DFT results

MgTiGa2 (P4/mmm) was studied in DFT (PBEsol), where its elastic constant C13 equals 60.31 GPa, its elastic constant C33 equals 177.1 GPa, its elastic constant C44 equals 68.89 GPa, its Drude plasma energy (mean over directions) equals 4.711 eV, its Drude plasma energy (in the basal plane) equals 4.542 eV and its Drude plasma energy (along c) equals 5.031 eV.